Fd-3m MgAl2O4(100) on Im-3m Fe(100); r²SCAN+rVV10 (remark: this method missed its lab check); film's out-of-plane static permittivity: 7.97
cubic HfO2 (110) (distorted by relaxation) deposited on cubic NiAl (110); r²SCAN+rVV10 (remark: it rests on a soft mode; this method missed its lab check); film's out-of-plane static permittivity: 30.8